Computed values

compound; space group; system; functional; result; lab value
V2MoNi; P4/mmm; -; r²SCAN; volume 13 Å³ per atom; -
Ni₃Ga₂Se₂; R3̄m; -; r²SCAN; volume 15 Å³ per atom; -
C₁₀H₁₀Cl₄N₂Pt; C2/m; at 1.5 GPa; DFT-LDA; mean electron mass 2.40 electron masses; -
zinc indium selenide; R3m; -; r2SCAN+D3(BJ); "lattice constant a 4.038 Å; lattice constant c 38.79 Å; density 5.555 g/cm³; mean distance to the nearest neighbour 2.558 Å"; ZnIn2Se4 (defect chalcopyrite, I-4): density 5.44 g/cm³